Computed values

Ni3CoSc4(110) slab [P4/mmm, no. 123], 8.8 Å thick film by HSE06 -> magnetization M 0.12 μB/atom
GaTiO3 [R3c, no. 161] by optB88-vdW -> magnetization M 0.20 μB/atom
NpRh3 [R-3m] by r2SCAN -> magnetization M 0.51 μB/atom
CuAlF6 [R-3], (11-20) surface, 7.3 Å film by PBEsol -> magnetization M 0.08 μB/atom
HoAu2In [Fm-3m] by PBEsol -> magnetization M 0.89 μB/atom
Sn4MnTe5(110) slab [I4, no. 79], 13.8 Å thick film by HSE12s (remark: not the ground state) -> magnetization M 0.50 μB/atom
MnYGe [P4/nmm, no. 129] by r2SCAN -> magnetization M 1.23 μB/atom
IrSr2O3, (100) slab, ≈7-Å-thick layer with the outermost Ir substituted by Co, indices in the ordered crystal's lattice basis by HSE06 -> magnetization M 0.29 μB/atom
VTeSe4 [C2/m], sheet, 4 layers by HSE06+D3(BJ) -> magnetization M 0.17 μB/atom
MnTe2S6 [C2/m, no. 12], freestanding sheet, 1 ML by rVV10 -> magnetization M 0.33 μB/atom
NiCu3O4 [Fmmm, no. 69] by r2SCAN+rVV10 -> magnetization M 0.35 μB/atom
TiCu2F8 [P-3m1] by r2SCAN+SOC -> magnetization M 0.18 μB/atom
Pd3Ni7 [C2/m], (110) surface, 10.4 Å film by HSE06 -> magnetization M 0.73 μB/atom
V2MnB4 [Imm2, no. 44] by BEEF-vdW -> magnetization M 0.29 μB/atom
Fe8Si [I4/mmm] by vdW-DF-cx -> magnetization M 0.18 μB/atom
PtCo8Rh2 [C2/m, no. 12] by PBEsol -> magnetization M 1.36 μB/atom
Pd4Cr, (001) slab, ~8 Å thick, outermost Cr replaced by V by HSE06 -> magnetization M 0.62 μB/atom
HgMnSe2 [R-3m, no. 166] by HSE06 -> magnetization M 0.75 μB/atom
L10 NiCo(110) slab, 8.6 Å thick film by TM -> magnetization M 1.27 μB/atom
RhIrLaO6 [P312, no. 149] by optB88-vdW (remark: not the ground state) -> magnetization M 0.24 μB/atom
Fe2ErB2(100) slab [I4/mmm, no. 139], 3.6 Å thick film by TM -> magnetization M 1.34 μB/atom
HgEu(110) slab [Pm-3m, no. 221], 5.4 Å thick film by PBEsol -> magnetization M 3.62 μB/atom
NpIrSn [P-62m], (10-10) surface, 12.6 Å film by PBEsol -> magnetization M 1.15 μB/atom
Fe2Ga2S5 [P-3m1], sheet, 2 layers by HSE06 (remark: not the ground state) -> magnetization M 0.89 μB/atom